Calculated properties

Compound	Case	Theory	Remark	Result
antiparallel SnS2 homobilayer switching from AbC AcB to AbC BaC stacking by interlayer sliding	under -2% biaxial strain, stacking listed bottom to top, anions in uppercase	rev-vdW-DF2	not checked against measurements; sensitive to the choice of valence shells	interlayer binding energy 17.17 meV/Å^2; sliding barrier ΔE 16.68 meV per unit cell; sliding energy barrier per unit area 1.484 meV/Å^2; maximum lateral force per unit area during interlayer sliding 361 MPa
5-layer stack of MoS2 in AbA BcB CbC AcA CaC stacking	atomic planes listed from the bottom, A/B/C for anions and a/b/c for cations	r²SCAN+rVV10	not checked against measurements	binding energy per pair of adjacent layers 22.24 meV/Å^2; Δφ (electrostatic potential in vacuum, above minus below) 0.9 mV; P_2D (out of plane, positive upward) 0.008 pC/m
GaSe-like GaTe monolayer supported by a monolayer of polar α-phase In2Se3	1×1 on 1×1 cells, the polar layer strained to fit, the polar layer's dipole away from GaSe-type GaTe, which lies on its sixfold side	r²SCAN+rVV10	not checked against measurements	interlayer binding energy 16.51 meV/Å^2; d_int (distance between the layers' facing atomic planes) 3.200 angstrom; step in the planar-averaged electrostatic potential, upper vacuum minus lower -1.012 V; electron transfer from the polar layer to GaSe-type GaTe -7.55 ×10¹² cm⁻²
stack of α-In2Se3 (fourfold side up), α-In2Se3 (fourfold side down) and α-In2Se3 (fourfold side down) (bottom to top) in AcBbA BcCaB CaAbC stacking	atomic planes listed from the bottom, A/B/C for anions and a/b/c for cations	rev-vdW-DF2	not checked against measurements; rough, as the gap is nearly or fully closed	binding energy per pair of adjacent layers 16.76 meV/Å^2; Δφ (electrostatic potential in vacuum, above minus below) -625.0 mV; P_2D (out of plane, positive upward) -5.534 pC/m
3-layer stack of GaSe in AbbA CaaC AccA stacking	atomic planes listed from the bottom, A/B/C for anions and a/b/c for cations	r²SCAN+rVV10	not checked against measurements	binding energy per pair of adjacent layers 14.97 meV/Å^2; Δφ (electrostatic potential in vacuum, above minus below) 17.0 mV; P_2D (out of plane, positive upward) 0.151 pC/m
stack of MoSe2, WSe2 and WSe2 (bottom to top) in AbA BcB CaC stacking	stacking order: bottom → top, anions: uppercase, in-plane lattices: strained to match	LDA	not checked against measurements; the LDA lacks long-range dispersion	binding energy per pair of adjacent layers 12.54 meV/Å^2
antiparallel bilayer of CdI2-type ZnCl2 on H-MoTe2 sliding from AbA BaC to AbA CbA stacking	stacking order: bottom → top, anions: uppercase, in-plane lattices: strained to match	optB86b-vdW	not checked against measurements; sensitive to the choice of valence shells	interlayer binding energy for AbA BaC stacking 19.07 meV/Å^2; barrier height ΔE for sliding out of the AbA BaC registry 13.82 meV per unit cell; sliding barrier per area (initial stacking AbA BaC) 1.283 meV/Å^2; sliding barrier (out of AbA CbA stacking) 7.22 meV per unit cell; maximum interlayer shear stress τ_max (from AbA BaC stacking) 288 MPa
5-layer stack of BN in Ab Bc Cb Ba Ab stacking	atomic planes listed from the bottom, A/B/C for anions and a/b/c for cations	r²SCAN+rVV10	not checked against measurements	binding energy per pair of adjacent layers 21.43 meV/Å^2; Δφ (electrostatic potential in vacuum, above minus below) 245.4 mV; P_2D (out of plane, positive upward) 2.173 pC/m